Rb₂S [P4₂/mnm] by MACE-MPA-0+D3(BJ) (machine-learned potential) → ΔEf -0.98 eV/atom; vs measured: Rb2S (Fm-3m): formation enthalpy = -361 kJ/mol (298 K)
LaCuOS [Cmme] by r²SCAN → ΔEf -2.29 eV/atom
AgMgZn₄ [P6̄] by HSE06 → ΔEf -0.08 eV/atom
Zn₃SnS₄ [I4̄2m] by PBEsol → ΔEf -0.59 eV/atom
KNa₂SbS₂Se₂ [Fmm2] by WC (remark: doubtful: it includes the strain energy of another functional's geometry) → ΔEf -0.81 eV/atom
Sn₂TiSe₆ [C2/m] by rev-vdW-DF2 → ΔEf -0.53 eV/atom
CsRb₂AgF₄ [Imm2] by HSE06 → ΔEf -2.28 eV/atom
YTa₂Si₂C [P4/mmm] by HSE06 (remark: doubtful: it includes the strain energy of another functional's geometry) → ΔEf -0.63 eV/atom
SrCaSb [I4/mmm] by r²SCAN → ΔEf -1.12 eV/atom
NaAg₃ZrSe₄ [P4̄3m] by PBEsol → ΔEf -0.68 eV/atom
MgGeN₂ [R3m] by PBEsol → ΔEf -0.45 eV/atom
BaSnF₆ [R3̄m] by r²SCAN+D3(BJ)-ATM → ΔEf -3.39 eV/atom
ordered SnYCuAs₁.₅P₀.₅ [Cm] by HSE06 → ΔEf -0.70 eV/atom
Cs2Ca2Br5Cl [Amm2] by r²SCAN → ΔEf -2.41 eV/atom
HfSc₅Ru₄Ga₂ [I4/mmm] by r²SCAN → ΔEf -0.74 eV/atom
Y₂AgSn [Amm2] by LDA → ΔEf -0.61 eV/atom
Ti3InN2 [P63/mmc] by TM (remark: doubtful: it includes the strain energy of another functional's geometry) → ΔEf -1.39 eV/atom
WReSSe₃ [Pmn2₁] by rVV10 → ΔEf -0.36 eV/atom
Mo₃Mn₃Ir₃SiGe₂ [Imm2] by r²SCAN (remark: doubtful) → ΔEf -0.32 eV/atom
Ge₆SiO₈ [F4̄3m] by MACE-MPA-0 (machine-learned potential) → ΔEf -1.64 eV/atom
Nb₂PtAl₃ [P6₃/mmc] by LDA → ΔEf -0.70 eV/atom
RhNi2Co3 [P4/mmm] by LDA (remark: doubtful: it includes the strain energy of another functional's geometry) → ΔEf 0.11 eV/atom
La₂AuNi₂ [Immm] by HSE06 → ΔEf -0.47 eV/atom
CaGa₂Se₂Te₂ [C2] by PBEsol → ΔEf -0.77 eV/atom